Computed values

Within HSE06 hybrid DFT, Ga on Zn's site next to a vacancy of O in InGaZnO4 (P2/m) (with its cations ordered, on the O site with 3 In + 1 Zn neighbours at a mean 2.12 Å, net spin 1 μB at charge +2 and 0 μB at charge +1, in a metastable form at charge +1) (remark: one charge is never the lowest (negative U); the pair isn't bound at some charges; such energies were too low in their lab check) is found to have a vertical photoionisation energy for electron release from charge state +1 of 2.44 eV and a vertical optical emission energy, defect to valence band, charge +1 before capture of 0.58 eV. Within r2SCAN meta-GGA, the complex formed by C incorporated on the O sublattice and H in an interstitial position in monoclinic hafnia (3-fold Hf-coordinated O site, mean distance 2.08 Å, total magnetic moment 0 μB for q = +1 and 1 μB for q = 0) (remark: it has rearranged away from the named sites; a lower electronic state was found; one charge is never the lowest (negative U); such energies were too low in their lab check) is found to have a vertical photoionisation energy for electron release from charge state 0 of 4.38 eV. Interstitial Au in β-Si3N4 (P63/m) (net spin 1 μB at charge -2 and 0 μB at charge -3) was studied in HISS (remark: one charge is never the lowest (negative U); such values missed their lab check), where its vertical photoionisation energy for electron release from charge state -3 equals 2.06 eV and its vertical optical emission energy, defect to valence band, charge -3 before capture equals 4.56 eV. A Ge-vacancy complex in diamond cubic silicon (net spin moment: 1 μB for charge -1, 0 μB for charge -2, metastable defect configuration for charge -1) was studied in r2SCAN meta-GGA (remark: one charge would lose its carrier to a band; such energies were too low in their lab check), where its vertical photoionisation energy for electron release from charge state -2 equals 0.18 eV and its vertical optical emission energy, defect to valence band, charge -2 before capture equals 0.59 eV. Interstitial Fe in 4H-SiC (P63mc) (net spin 1 μB at charge -1 and 0 μB at charge -2) was studied in HISS (remark: such values missed their lab check), where its vertical photoionisation energy for electron release from charge state -2 equals 0.55 eV and its vertical optical emission energy, defect to valence band, charge -2 before capture equals 3.13 eV. Within r2SCAN meta-GGA, interstitial N in α-quartz SiO2 (P3221) (net spin 0 μB at charge -1 and 1 μB at charge -2, in a metastable form at charge -1) (remark: a lower electronic state was found; one charge is never the lowest (negative U); such energies were too low in their lab check) is found to have a vertical photoionisation energy for electron release from charge state -2 of 3.98 eV and a vertical optical emission energy, defect to valence band, charge -2 before capture of 2.62 eV. Rh incorporated on the Zr sublattice in monoclinic zirconium dioxide (total spin moment of 0 μB in the -1 charge state and 1 μB in the -2 charge state) was studied in r2SCAN meta-GGA (remark: one charge is never the lowest (negative U); such energies were too low in their lab check), where its vertical photoionisation energy for electron release from charge state -2 equals 2.10 eV.